Relaxed structures from a DFT study of C2H5 adsorbed on Mo(110) precovered with 4.5 N(CH3)2 per nm²

They can include metastable forms and reference structures, such as a clean host or a free molecule. Learned potentials proposed many of the starting structures, and made any amorphous part.

A slab (C12H35Mo64N5), relaxed in rev-vdW-DF2 with the first 32 atoms held:
116
Lattice="10.9074 0 0 -3.6358 10.2836 0 0 0 25" pbc="T T F"
Mo 0 0 6
Mo 2.727 0 6
Mo 5.454 0 6
Mo 8.181 0 6
Mo -0.909 2.571 6
Mo 1.818 2.571 6
Mo 4.545 2.571 6
Mo 7.272 2.571 6
Mo -1.818 5.142 6
Mo 0.909 5.142 6
Mo 3.636 5.142 6
Mo 6.363 5.142 6
Mo -2.727 7.713 6
Mo 0 7.713 6
Mo 2.727 7.713 6
Mo 5.454 7.713 6
Mo 0.909 1.285 8.226
Mo 3.636 1.285 8.226
Mo 6.363 1.285 8.226
Mo 9.089 1.285 8.226
Mo 0 3.856 8.226
Mo 2.727 3.856 8.226
Mo 5.454 3.856 8.226
Mo 8.181 3.856 8.226
Mo -0.909 6.427 8.226
Mo 1.818 6.427 8.226
Mo 4.545 6.427 8.226
Mo 7.272 6.427 8.226
Mo -1.818 8.998 8.226
Mo 0.909 8.998 8.226
Mo 3.636 8.998 8.226
Mo 6.363 8.998 8.226
Mo 8.162 0.022 10.436
Mo 4.569 2.559 10.446
Mo 7.289 2.552 10.438
Mo 2.744 7.704 10.444
Mo 5.469 7.711 10.434
Mo 2.691 0.028 10.493
Mo 5.418 0.026 10.472
Mo 10.894 0.02 10.479
Mo -0.884 2.547 10.478
Mo 1.859 2.529 10.488
Mo 0.883 5.166 10.48
Mo 3.608 5.168 10.473
Mo 6.365 5.154 10.452
Mo 9.082 5.151 10.457
Mo -2.703 7.692 10.476
Mo 0.034 7.677 10.491
Mo 0.063 3.815 12.538
Mo 2.728 3.823 12.533
Mo 5.429 3.847 12.51
Mo 0.902 8.996 12.542
Mo 3.611 9.011 12.509
Mo 6.372 9 12.502
Mo 8.222 3.877 12.571
Mo 4.533 6.385 12.632
Mo -1.795 8.979 12.559
Mo 6.384 1.255 12.669
Mo 9.049 1.339 12.672
Mo 7.251 6.426 12.657
Mo -0.874 6.416 12.789
Mo 0.857 1.278 12.942
Mo 3.656 1.276 12.936
Mo 1.847 6.447 12.892
C 8.258 5.532 14.428
N 10.091 1.072 14.544
N 5.318 1.553 14.528
N 3.465 6.633 14.505
H 6.424 6.834 14.54
N 2.249 1.082 14.614
H 5.313 3.729 14.605
N 0.436 6.266 14.58
H 3.584 8.801 14.624
H 8.225 4.436 14.687
H 6.638 9.204 14.661
H 0.552 4.145 14.758
H -1.655 5.883 14.76
H -1.639 9.229 14.8
H 0.437 8.323 15.028
H 2.374 3.127 15.099
H 9.765 3.084 15.111
H 3.401 4.609 15.093
H 1.723 9.817 15.143
C 5.557 2.824 15.214
C 7.204 6.304 15.205
C 3.676 7.877 15.24
C 6.261 10.083 15.239
C 0.416 5.046 15.388
C -1.425 10.135 15.408
C 5.567 0.528 15.55
C 9.701 2.082 15.539
H 6.611 2.909 15.539
C 3.626 5.589 15.52
C 0.314 7.362 15.542
H 5.197 9.939 15.483
C 2.276 2.161 15.605
H 4.681 7.889 15.702
H 6.591 5.651 15.844
H 7.642 7.112 15.812
H 6.625 0.549 15.886
H 8.655 1.916 15.868
H 4.657 5.567 15.918
H -0.47 9.958 15.927
H -0.532 4.948 15.955
H -0.682 7.361 16.037
H 4.913 2.937 16.11
H 1.228 5.032 16.131
H 2.936 8.009 16.054
H 1.353 2.177 16.21
H 6.822 10.045 16.195
H -2.21 10.198 16.181
H 3.123 2.031 16.304
H 1.072 7.274 16.344
H 4.94 0.7 16.448
H -0.572 2.027 16.448
H 2.966 5.777 16.389

A slab (C12H35Mo64N5), relaxed in rev-vdW-DF2 with the first 32 atoms held:
116
Lattice="10.9074 0 0 -3.6358 10.2836 0 0 0 25" pbc="T T F"
Mo 0 0 6
Mo 2.727 0 6
Mo 5.454 0 6
Mo 8.181 0 6
Mo -0.909 2.571 6
Mo 1.818 2.571 6
Mo 4.545 2.571 6
Mo 7.272 2.571 6
Mo -1.818 5.142 6
Mo 0.909 5.142 6
Mo 3.636 5.142 6
Mo 6.363 5.142 6
Mo -2.727 7.713 6
Mo 0 7.713 6
Mo 2.727 7.713 6
Mo 5.454 7.713 6
Mo 0.909 1.285 8.226
Mo 3.636 1.285 8.226
Mo 6.363 1.285 8.226
Mo 9.089 1.285 8.226
Mo 0 3.856 8.226
Mo 2.727 3.856 8.226
Mo 5.454 3.856 8.226
Mo 8.181 3.856 8.226
Mo -0.909 6.427 8.226
Mo 1.818 6.427 8.226
Mo 4.545 6.427 8.226
Mo 7.272 6.427 8.226
Mo -1.818 8.998 8.226
Mo 0.909 8.998 8.226
Mo 3.636 8.998 8.226
Mo 6.363 8.998 8.226
Mo 4.525 2.578 10.442
Mo 7.251 2.586 10.446
Mo 3.653 5.126 10.434
Mo 2.707 7.727 10.441
Mo 5.434 7.726 10.447
Mo 1.843 10.275 10.418
Mo 1.787 2.592 10.472
Mo 9.96 2.608 10.495
Mo -1.784 5.105 10.488
Mo 0.922 5.117 10.469
Mo 6.394 5.114 10.472
Mo -0.023 7.73 10.463
Mo 8.147 7.751 10.498
Mo -3.603 10.254 10.491
Mo -0.89 10.264 10.472
Mo 4.574 10.257 10.475
Mo 0.886 1.293 12.542
Mo 3.625 1.28 12.525
Mo 6.371 1.278 12.516
Mo 9.091 1.308 12.536
Mo -0.941 6.423 12.528
Mo 1.804 6.43 12.5
Mo 4.566 6.417 12.512
Mo 7.264 6.424 12.537
Mo 2.765 3.824 12.659
Mo 5.43 3.892 12.67
Mo 0.896 8.976 12.669
Mo 3.603 9.047 12.655
Mo 0.056 3.855 12.932
Mo 8.158 3.853 12.932
Mo -1.807 8.975 12.852
Mo 6.318 8.982 12.908
N 6.51 3.607 14.52
N 1.736 4.028 14.535
N 4.696 8.781 14.503
H 6.47 1.426 14.608
N -1.337 4.07 14.602
H 4.523 6.614 14.622
N -3.183 9.143 14.584
H 1.535 6.17 14.692
C 0.048 8.905 14.723
H 0.425 0.986 14.757
H -1.185 6.216 14.756
H -1.027 8.637 14.865
H 2.178 2.015 15.004
H 7.607 7.09 15.04
H 0.541 7.962 15.033
H 8.406 0.527 15.085
H 9.505 2.024 15.116
H 6.422 5.629 15.128
C 6.278 2.341 15.218
C 4.405 7.545 15.226
C 1.904 5.285 15.262
C 0.553 0.081 15.384
H 3.706 0.714 15.383
C -1.334 5.311 15.382
C 2.164 2.996 15.489
C 6.24 4.631 15.538
H 2.963 5.437 15.521
C 4.533 9.832 15.514
H 5.238 2.281 15.581
C 9.572 3.001 15.607
H 3.366 7.561 15.602
C 7.713 8.05 15.56
C 0.413 10.007 15.719
H 1.505 10.074 15.824
H 1.524 0.134 15.905
H 3.189 3.21 15.851
H 5.183 4.585 15.873
H 8.622 5.45 15.918
H 3.493 9.86 15.892
H 6.95 2.22 16.091
H -0.533 5.298 16.139
H 5.078 7.397 16.094
H 10.669 0.134 16.154
H -0.414 3.023 16.214
H 1.333 5.294 16.212
H -2.258 8.017 16.156
H 8.721 3.116 16.302
H 6.882 8.173 16.276
H 1.509 2.957 16.383
H 6.869 4.477 16.438
H 5.186 9.645 16.389
H -0.006 9.832 16.73

A slab (C12H35Mo64N5), relaxed in rev-vdW-DF2 with the first 32 atoms held:
116
Lattice="10.9074 0 0 -3.6358 10.2836 0 0 0 25" pbc="T T F"
Mo 0 0 6
Mo 2.727 0 6
Mo 5.454 0 6
Mo 8.181 0 6
Mo -0.909 2.571 6
Mo 1.818 2.571 6
Mo 4.545 2.571 6
Mo 7.272 2.571 6
Mo -1.818 5.142 6
Mo 0.909 5.142 6
Mo 3.636 5.142 6
Mo 6.363 5.142 6
Mo -2.727 7.713 6
Mo 0 7.713 6
Mo 2.727 7.713 6
Mo 5.454 7.713 6
Mo 0.909 1.285 8.226
Mo 3.636 1.285 8.226
Mo 6.363 1.285 8.226
Mo 9.089 1.285 8.226
Mo 0 3.856 8.226
Mo 2.727 3.856 8.226
Mo 5.454 3.856 8.226
Mo 8.181 3.856 8.226
Mo -0.909 6.427 8.226
Mo 1.818 6.427 8.226
Mo 4.545 6.427 8.226
Mo 7.272 6.427 8.226
Mo -1.818 8.998 8.226
Mo 0.909 8.998 8.226
Mo 3.636 8.998 8.226
Mo 6.363 8.998 8.226
Mo 2.703 0.012 10.447
Mo 10.891 0.019 10.438
Mo -0.89 2.548 10.436
Mo 9.075 5.144 10.435
Mo 0.892 5.151 10.444
Mo 5.412 0.042 10.488
Mo 8.155 0.025 10.478
Mo 1.854 2.545 10.472
Mo 4.581 2.542 10.493
Mo 7.285 2.551 10.478
Mo 3.602 5.177 10.49
Mo 6.339 5.162 10.476
Mo 0.028 7.687 10.473
Mo 2.753 7.689 10.48
Mo 5.462 7.703 10.457
Mo 8.179 7.7 10.453
Mo 0.025 3.843 12.509
Mo 2.735 3.857 12.543
Mo 8.171 3.854 12.502
Mo -1.793 9.007 12.51
Mo 0.908 9.031 12.532
Mo 3.574 9.04 12.538
Mo 5.43 3.877 12.559
Mo -0.897 6.469 12.632
Mo 6.321 8.977 12.571
Mo 9.13 1.233 12.672
Mo 0.887 1.316 12.67
Mo 7.293 6.429 12.657
Mo 4.512 6.438 12.79
Mo 3.614 1.296 12.937
Mo 6.414 1.293 12.943
Mo 1.79 6.406 12.893
C 6.285 7.323 14.427
N 1.952 1.013 14.529
N 8.086 1.503 14.543
N 0.173 6.215 14.504
N 5.02 1.486 14.615
H 0.053 4.047 14.621
H 8.125 6.033 14.551
N 3.201 6.589 14.581
H -1.669 9.12 14.604
H 7.896 3.656 14.655
H 6.316 8.422 14.682
H 5.277 3.62 14.807
H 5.291 6.975 14.76
H 3.082 8.711 14.757
H 3.205 4.532 15.032
H 0.238 8.239 15.096
H 1.253 9.723 15.094
H 4.781 9.777 15.115
C 8.276 2.778 15.234
H 1.914 3.032 15.15
C -0.036 4.971 15.238
C 7.339 6.557 15.211
C -1.92 10.023 15.212
C 5.058 2.713 15.412
C 3.221 7.81 15.387
C 8.478 0.496 15.541
H 9.339 2.926 15.478
C 3.327 5.493 15.544
C 0.014 7.257 15.522
H -2.976 9.933 15.532
C 4.992 0.403 15.602
C 1.701 2.036 15.553
H -1.04 4.959 15.703
H 6.9 5.749 15.815
H 9.523 0.667 15.87
H 0.643 2.016 15.886
H 4.101 2.89 15.928
H 7.943 7.214 15.855
H -1.017 7.279 15.921
H 0.706 4.836 16.05
H 4.324 5.497 16.037
H 4.169 7.91 15.953
H 2.409 7.825 16.132
H -1.281 9.912 16.111
H 5.917 0.381 16.205
H 5.838 2.647 16.19
H 7.715 2.818 16.19
H 4.147 0.533 16.303
H 2.57 5.58 16.348
H 7.842 0.553 16.449
H 0.676 7.068 16.389
H 2.325 1.861 16.453

A slab (C10H30Mo64N5), relaxed in rev-vdW-DF2 with the first 32 atoms held:
109
Lattice="10.9074 0 0 -3.6358 10.2836 0 0 0 25" pbc="T T F"
Mo 0 0 6
Mo 2.727 0 6
Mo 5.454 0 6
Mo 8.181 0 6
Mo -0.909 2.571 6
Mo 1.818 2.571 6
Mo 4.545 2.571 6
Mo 7.272 2.571 6
Mo -1.818 5.142 6
Mo 0.909 5.142 6
Mo 3.636 5.142 6
Mo 6.363 5.142 6
Mo -2.727 7.713 6
Mo 0 7.713 6
Mo 2.727 7.713 6
Mo 5.454 7.713 6
Mo 0.909 1.285 8.226
Mo 3.636 1.285 8.226
Mo 6.363 1.285 8.226
Mo 9.089 1.285 8.226
Mo 0 3.856 8.226
Mo 2.727 3.856 8.226
Mo 5.454 3.856 8.226
Mo 8.181 3.856 8.226
Mo -0.909 6.427 8.226
Mo 1.818 6.427 8.226
Mo 4.545 6.427 8.226
Mo 7.272 6.427 8.226
Mo -1.818 8.998 8.226
Mo 0.909 8.998 8.226
Mo 3.636 8.998 8.226
Mo 6.363 8.998 8.226
Mo 2.706 0.01 10.446
Mo 10.893 0.008 10.437
Mo -0.89 2.561 10.442
Mo -2.721 7.694 10.447
Mo 5.462 7.708 10.448
Mo 5.418 0.037 10.491
Mo 8.154 0.029 10.472
Mo 1.852 2.542 10.47
Mo 4.579 2.534 10.483
Mo 7.288 2.554 10.477
Mo 0.889 5.159 10.456
Mo 3.607 5.172 10.482
Mo 6.349 5.153 10.455
Mo 9.074 5.15 10.453
Mo 0.027 7.685 10.481
Mo 2.75 7.697 10.467
Mo 2.735 3.838 12.531
Mo 0.029 3.851 12.519
Mo 8.162 3.892 12.536
Mo -1.81 8.979 12.529
Mo 0.909 9.018 12.54
Mo 3.609 9.008 12.533
Mo 6.357 8.975 12.535
Mo 5.436 3.869 12.552
Mo 7.252 6.432 12.61
Mo 0.892 1.316 12.671
Mo 9.139 1.265 12.655
Mo 4.549 6.378 12.702
Mo -0.925 6.468 12.683
Mo 3.626 1.272 12.935
Mo 6.438 1.273 12.931
Mo 1.799 6.424 12.896
N 1.961 1.011 14.525
N 8.135 1.475 14.537
N 0.222 6.227 14.506
N 3.343 6.569 14.508
N 5.048 1.435 14.604
H 0.12 4.061 14.64
H -1.698 9.112 14.619
H 7.83 3.616 14.709
H 3.332 8.707 14.697
H 5.292 3.565 14.811
H 3.251 4.517 14.982
H 5.111 9.774 14.998
H 1.958 3.032 15.149
H 0.213 8.264 15.057
H 1.425 9.658 15.06
C -1.929 10.026 15.216
C 8.267 2.744 15.258
C 0.028 4.987 15.254
C 3.504 7.787 15.297
C 5.063 2.659 15.41
C 8.61 0.459 15.494
C 1.723 2.04 15.548
H 9.325 2.946 15.484
C 3.451 5.476 15.477
C 0.059 7.282 15.513
H -2.984 9.948 15.536
C 5.065 0.34 15.579
H -0.976 4.976 15.719
H 4.518 7.837 15.736
H 9.59 0.762 15.91
H 0.663 2.04 15.874
H 4.099 2.83 15.91
H 4.467 5.433 15.92
H -0.96 7.257 15.948
H 0.782 4.866 16.057
H 2.765 7.842 16.121
H -1.289 9.914 16.114
H 5.97 0.384 16.212
H 5.832 2.595 16.198
H 7.725 2.728 16.224
H 4.191 0.396 16.253
H 2.729 5.614 16.307
H 0.78 7.149 16.345
H 7.917 0.339 16.351
H 2.338 1.849 16.451
